Formula & Space group & System & Functional & Result & experiment \\
\hline
KNiF5 (potassium nickel fluoride) & P2_12_12_1, orthorhombic & wavelength: 193 & hybrid DFT (HSE06) & HSE06 refractive index at 193 nm 1.95; HSE06 birefringence at 193 nm 0.321 & - \\
Lu3TaO7 & C2221 & - & DFT (r2SCAN) & magnetic moment 0.00 μ_B/atom & - \\
V6O7 (vanadium oxide) & R-3, rhombohedral & - & DFT (r2SCAN) & D_calc 5.32 g/cm3; energy above the convex hull of competing phases 7 meV/atom; cohesive energy 6.11 eV atom⁻¹ & - \\
MgAl3NOF12 & R3m & - & the Bethe-Salpeter equation for an X-ray absorption spectrum (on r2SCAN's bands) & σ_abs at the first O K-edge XAS peak (BSE) 10.28 Mb & - \\
Pt3HfO8 (platinum hafnium oxide) & P2/m, monoclinic & - & hybrid DFT (HSE06) & calculated minimum direct band gap 1.69 eV; calculated E_gap with SO coupling 1.67 eV; D_calc 11.03 g/cm3; energy above the convex hull of competing phases 41 meV/atom & - \\
TlAsS2 & P-1, triclinic & - & DFT (r2SCAN) & D_calc 5.16 g/cm3; cohesive energy 3.02 eV atom⁻¹ & TlAsS2 (lorandite, P21/c): density 5.53 g/cm³ \\
AgCuZn2Au2Si2Te8 & P-4, tetragonal & temperature: 600, bands: hse06, carriers: holes, doping: 19 & AMSET without the carriers' screening of phonons (r2SCAN's bands fitted to HSE06's, with spin-orbit coupling) & Seebeck coefficient calculated with AMSET at 600 K and a hole concentration of 10¹⁹ cm⁻³ 340 μV/K; maximum p-type power factor at 600 K from AMSET 19.0 μW/(cm K²); AMSET best-axis power factor S²σ at optimal hole doping at 600 K 19.7 μW/(cm K²); AMSET peak σS² along the most favorable axis divided by σS² along the least favorable axis at equal p-type doping and 600 K 1.1; p-type zT_max at 600 K for an assumed κ_lat 0.70 & - \\
Cs11BaYZr5As12 & P1, triclinic & - & an independent-particle absorption spectrum (r2SCAN, shifted to HSE06's gap) & E(α = 1 μm⁻¹) 1.33 eV; Δn(ω→0) in the IPA 0.580; difference in optical absorption threshold between polarizations 0.58 eV; static refractive index in the independent-particle approximation 2.54; electronic contribution to the relative permittivity at the independent-particle level 6.48; maximum theoretical power conversion efficiency (PCE) of a solar absorber layer 100 nm thick 24.6 % & - \\